Calculated properties

- AlGa₂LuO₆ (#8): GGA-PBE hole mass (harmonic mean over directions) 0.989 m_e
- Ge₂Sb₂S₂Te₃ (#8): GLLB-SC hole mass (harmonic mean over directions) 0.195 m_e
- K₂S₂O₄ClF (#6), -2% uniaxial strain along [100]: GGA-PBEsol (remark: doubtful) hole mass (harmonic mean over directions) 0.577 m_e
- Zr₂SSe₃, two-dimensional (2D) nanosheet: GGA-PBE hole mass (harmonic mean over directions) 0.169 m_e
- Cs2SrV4O12 (P4/mmm), +3% uniaxial strain along [001], other dimensions held: r²SCAN hole mass (harmonic mean over directions) 3.217 m_e, energy relative to the unstrained cell 3.634 meV/atom, uniaxial stress, positive in tension 2.264 GPa
- Zn₅Hg₂MgTe₈ (#156): GGA-PBE (remark: doubtful: the gap is so narrow that the bands may be inverted) hole mass (harmonic mean over directions) 0.177 m_e
- Gd2O2Se (P-3m1), -3.6% uniaxial strain along [0001], other dimensions held: GGA-PBE hole mass (harmonic mean over directions) 0.678 m_e, largest spin moment on one atom 6.768 μB, energy relative to the unstrained cell 14.33 meV/atom, uniaxial stress, positive in tension -6.865 GPa
- Sr₂GeMnO₆ (#164): GGA-PBEsol (remark: not the ground state) hole mass (harmonic mean over directions) 2.814 m_e, elastic constant C11 173.0 GPa, elastic constant C12 58.47 GPa, elastic constant C13 24.13 GPa, elastic constant C33 288.5 GPa, elastic constant C44 -24.56 GPa